DFT results

crystal & functional & d(Sc–Cl) at the transition state for the bond being cleaved [Å] & ν‡ (magnitude of the imaginary frequency, fixed slab) [cm^-1] & Bader charge on the adsorbate in the transition state (net) [e] & zero-point energy contribution to the forward activation barrier [eV] \\
\hline
decomposition of chemisorbed or physisorbed ScCl$_{2}$ to surface-bound ScCl and Cl on Al/Sc-terminated Al$_{3}$Sc(111) & rev-vdW-DF2 & 3.76 & 46 & -0.31 & -0.01 \\